Formula; Case; Theory; Remark; IIR per cell (E ⊥ surface) [km/mol]
amorphous SiO2 surface carrying 4.1 × 10¹⁴ OH/cm²; "band of the rock of CH2 bonded to C and N (mixed with the rock of CH3 bonded to C; one mode per cell) at the reacting site after the step O-H* + (O)2Hf(NEtMe)2* → (O)3Hf(NEtMe)* + HNEtMe (earlier: Hf(NEtMe)4 binds at O-H and loses NEtMe as HNEtMe, then the grafted group loses NEtMe as HNEtMe to another O-H), 1.5 nm² per periodic cell"; PBEsol; "not checked against measurements; one small patch, and a learned potential made the glass; the product may have lower forms"; 2.8
Si(100)-(2×1), with one H on each dimer atom; "band of the antisymmetric stretch of H bonded to two B (the higher in wavenumber of 2 such; one mode per cell) at the reacting site after the step Si-H* + B2H6 → Si-B2H5* + H2, 1.2 nm² cell"; rev-vdW-DF2; "not checked against measurements; the product may have lower forms"; 0.1
(10-10) surface of β-Si3N4 bearing 4.5 NH2 and 4.5 NH per square nanometer; "band of the symmetric C-H stretch of CH3 bonded to N (the lower in wavenumber of 2 such; one mode per cell) at the reacting site after the step N-H* + Hf(NMe2)4 → N-Hf(NMe2)3* + HNMe2, 1.3 nm² per periodic cell"; rev-vdW-DF2; "not checked against measurements; the product may have lower forms"; 0.0